{"compound": "bare m-ZrO₂(1̄11) surface", "system": "surface Zr atom (bonded to 6 O, and to I of the adsorbate; 1.4 Å below the adsorbate-free surface's top heavy atom; one of 4 alike) beside reacted TiI4 (split into I3Ti (on O and Zr) and I (on Zr)), adsorbed at an areal density of 0.75/nm²", "method": "HSE06 ΔSCF on r2SCAN+rVV10 geometries", "remark": "its lab check passed, but had no case like this; its calibration, in a metal, may not carry over; other products may be lower; less sure for a transition metal in a compound", "core-level Zr 3d5/2 binding energy (from the vacuum level of the adsorbate-free surface, calibrated to one measured line) [eV]": 186.82}